Calculated properties

crystal, symmetry, case, functional, remark, result
FeGa3, P42/mnm, "Ta substituting for Fe, 1 in 8", r²SCAN+rVV10, doubtful, net μ_spin per cell 1 μB; largest on-site spin moment 1.257 μB
Ga₂NbV₂, -, "slab model of the (001) surface, about 10 Å thick ({110} on the underlying tetragonal axes), with Ti for the outermost V", HSE12s, -, density of states within about 0.2 eV of the Fermi energy 0.395 states/eV per atom; spin polarization near the Fermi level 12.11 %; largest on-site spin moment 1.804 μB
BiCl₆CuTl, C2, "(100)-oriented surface, 13.8 Å film", DFT-HSE06, -, net magnetization 0.11 μB per atom
AlB2-type tantalum diboride, P6/mmm, "substitutional niobium impurity at the tantalum site, 1 in 8", DFT-r2SCAN, -, energy of substitution -0.33 eV
AlAs₂B₂P, Imm2, "(100)-oriented surface, 3.5 Å film", DFT-HSE06, -, EA 3.79 eV
Fr3YLu2S6, C2/m, -, DFT-PBEsol, doubtful, electron band mass 0.42 m_0
Ca₄O₅Zn, I4, "(100)-oriented surface, 11.0 Å film", DFT-PBEsol, -, computed minimum direct band gap 2.555 eV
IrO₄Ru, Cmmm, -, LAK, -, density of states within about 0.4 eV of the Fermi energy 0.444 states/eV per atom